Within r2SCAN+rVV10, RbGeI3 [Pna21] is found to have an E_f of -0.88 eV per atom. CsGeF3 [R3m, rhombohedral] was studied in DFT (r2SCAN), where its E_f equals -2.62 eV per atom. NaMnP [P4/nmm] was studied in r2SCAN+rVV10, where its E_f equals -0.70 eV per atom. Within DFT (r2SCAN), the copper sulfide CuS2 [Pa-3, cubic] is found to have an E_f of -0.18 eV per atom. Within r2SCAN+rVV10, Sc3GaBr3 [Pm-3m] is found to have an E_f of -1.30 eV per atom. the lutetium iridium telluride Lu2Ir2Te [R-3m, rhombohedral] was studied in DFT (r2SCAN), where its E_f equals -1.08 eV per atom. CsTmS2 [P63/mmc] was studied in DFT (r2SCAN), where its E_f equals -2.14 eV per atom. Within DFT-LDA, the Sr-Pt-Cd compound SrPtCd [P-62m, hexagonal] is found to have an E_f of -0.68 eV per atom. Within DFT (PBEsol), the Lu-Mg-In compound LuMgIn2 [P4/mmm, tetragonal] is found to have an E_f of -0.39 eV per atom. the copper gallium aluminum telluride Cu2GaAlTe4 [I-4, tetragonal] was studied in hybrid DFT (HSE06), where its E_f equals -0.47 eV per atom. the Ca-Ir-In compound CaIr2In7 [I4/mmm, tetragonal] was studied in DFT (r2SCAN), where its E_f equals -0.35 eV per atom. BiRbTeS [R3m, rhombohedral] was studied in vdW-DF3-opt2, where its E_f equals -0.73 eV per atom.